DFT results

Formula & Case & Method & Remark & Result \\
\hline
an O vacancy near the interface of HfO2 on Si(001) & 3.2 Å into the amorphous HfO2 from interface 2, the lower (001) face of Si against HfO2, at a site bonded to 3 Hf & DFT (r2SCAN) & one site in one model; shallow levels aren't counted; a lower structure may be missing & stable charge with the Fermi level at the VBM of Si 2 e; stable charge with the Fermi level at the CBM of Si 1 e \\
O vacancy close to the Si(001)/Al₂O₃ interface & 6.7 Å into the amorphous Al2O3 from interface 1, the upper (001) face of Si against Al2O3, at a site bonded to 3 Al & DFT (r2SCAN) & one site in one model; shallow levels aren't counted; includes a wider rearrangement of the stack; a lower structure may be missing & stable charge with the Fermi level at the VBM of Si 2 e; stable charge with the Fermi level at the CBM of Si 0.00 e \\
O vacancy close to the Si(001)/Si₄O₅N₂ interface & 4.7 Å into the amorphous Si4O5N2 from interface 1, at a site bonded to 2 Si & hybrid DFT (HSE06) & one site in one model; shallow levels aren't counted; the defect moves or rebonds away from this site; probably a metastable form & stable charge with the Fermi level at the VBM of Si 2 e \\
interstitial hydrogen close to the interface of SiO₂ with the (001) face of silicon (model 2) & 0.1 Å into the Si from interface 2, bonded to 2 Si at charge +1, bonded to 1 Si at charge -1 & hybrid DFT (HSE06) & one site in one model; shallow levels aren't counted & stable charge with the Fermi level at the VBM of Si 1 e; stable charge with the Fermi level at the CBM of Si 0.00 e \\
Si dangling bond (three Si back bonds) near the interface of La-doped HfO₂/SiO₂/Si(001) & 0.7 Å into the Si from interface 1, the upper (001) face of Si against SiO2 & TASK & one site in one model; shallow levels aren't counted & stable charge with the Fermi level at the VBM of Si 0.00 e; stable charge with the Fermi level at the CBM of Si -1 e \\
an N dangling bond (backed by two Si) near the interface of Si3N4 on Si(001) & 0.4 Å into the amorphous Si3N4 from interface 1 & DFT (r2SCAN) & one site in one model; shallow levels aren't counted; the defect moves or rebonds away from this site & stable charge with the Fermi level at the VBM of Si 0.00 e; stable charge with the Fermi level at the CBM of Si -1 e \\